Computed values

[hybrid DFT (HSE06)] interstitial H near the interface of orthorhombic Hf0.5Zr0.5O2(100) on amorphous Al2O3, 1.4 Å into the orthorhombic Hf0.5Zr0.5O2 from interface 1, bonded to 1 O + 1 Zr at charge +1, bonded to 2 Hf + 1 Zr at charge -2 (remark: one site in one model; a metastable level; the H stays a proton, with its electrons on the stack's own atoms; this method missed its lab check): thermodynamic transition level (+1/0) with respect to the valence band maximum of orthorhombic Hf0.5Zr0.5O2 = 5.36 eV, depth of the (+1/0) trap level below the conduction band edge of orthorhombic Hf0.5Zr0.5O2 = 0.20 eV, (+1/0) charge transition level above the VBM of amorphous Al2O3 = 5.06 eV, separation between the amorphous Al2O3 conduction-band edge and the +1/0 trap level, E_C − E_t = 0.38 eV, thermodynamic transition level (0/-1) with respect to the valence band maximum of orthorhombic Hf0.5Zr0.5O2 = 2.72 eV, depth of the (0/-1) trap level below the conduction band edge of orthorhombic Hf0.5Zr0.5O2 = 2.84 eV
[DFT (r2SCAN)] an O vacancy with 2 N in place of 2 O beside it near the interface of orthorhombic Hf0.5Zr0.5O2(100) on amorphous SiO2, 0.3 Å into the orthorhombic Hf0.5Zr0.5O2 from interface 1 (remark: one site in one model; the defect moves or rebonds away from this site; includes a wider rearrangement of the stack; the same calculation in HSE06 missed its lab check): thermodynamic transition level (+5/+3) with respect to the valence band maximum of orthorhombic Hf0.5Zr0.5O2 = 0.86 eV, thermodynamic transition level (+3/0) with respect to the valence band maximum of orthorhombic Hf0.5Zr0.5O2 = 1.01 eV, thermodynamic transition level (0/-2) with respect to the valence band maximum of orthorhombic Hf0.5Zr0.5O2 = 4.45 eV